First-principles data

Calculations on neutral antisite Sb on the Bi sublattice (Sb_Bi) in Bi2Pd6SbSr3 (P-3m1) (36-atom cell, from the pure elements) with GAM (remark: doubtful: it includes the strain energy of another functional's geometry) yield an E_form of -0.30 eV.
Calculations on Br6Fr2W (Fm-3m) with PET-MAD-S 1.6 (machine-learned potential) (remark: without LO-TO splitting) yield a top zone-centre optical mode of 205 cm-1.
Calculations on Se-site Sb (Sb_Se) (site 2 of 2) in Hg4S3Se (P3m1) (1 in 6) with HSE06 hybrid DFT (remark: doubtful: it includes the strain energy of another functional's geometry) yield a substitution energy of 1.55 eV.
Calculations on a slab model of the (001) surface of CoTi2 (about 10 Å thick ({100} on the underlying cubic axes)) with WC yield a DOS near EF (about ±0.2 eV) of 1.383 states/eV per atom and a largest atomic spin magnetic moment of 0.000 Bohr magnetons.
Calculations on the (110) surface of CaY3Bi4 (P2/c) (11.2 Å film) with optB88-vdW (remark: doubtful) yield a DOS near EF (about ±0.2 eV) of 0.674 states/eV per atom.
With HISS, we obtain for the (010) surface of Li2BrI (Cm) (10.8 Å film) an ionization energy of 7.63 eV.
Calculations on Al-site Cr (Cr_Al) in Al2NiO4 (I41/amd) (1 in 8) with r2SCAN meta-GGA (remark: doubtful: it includes the strain energy of another functional's geometry) yield a substitution energy of 2.14 eV.
With HSE06 hybrid DFT, we obtain for P-site Al (Al_P) (site 1 of 5) in BeP2 (C2/c) (1 in 16) a calculated maximum gap around the Fermi energy of 0.276 eV, a calculated energy separation between the highest filled and lowest empty states of 0.276 eV, a total spin magnetic moment of the cell of 0.001 Bohr magnetons and a largest atomic spin magnetic moment of 0.000 Bohr magnetons.
Calculations on CuNi2Te6 (C2/m) with HSE06+D3(BJ) yield an average volume per atom of 21.2 Å3/atom.
Calculations on WPd7Pt (Imm2) with PET-OMAD-S (machine-learned potential) yield a vt (polycrystal) of 2.337 km/s and a θD from elastic constants of 320.0 K.
Calculations on the AuMn2N(11-20) surface (R-3m) (8.6 Å film) with HSE06 hybrid DFT yield a DOS near EF (about ±0.2 eV) of 0.327 states/eV per atom, a spin polarisation near the Fermi level of -14.59 % and a largest atomic spin magnetic moment of 3.569 Bohr magnetons.
With DFT (PBEsol), we obtain for Cd substituting for Cu in NaCu3V4O12 (Im-3) (1 in 6) (remark: doubtful: the cells may differ in a second way, such as a distortion that only some of them made, so their differences needn't come from the stated change) a substitution energy of -0.53 eV.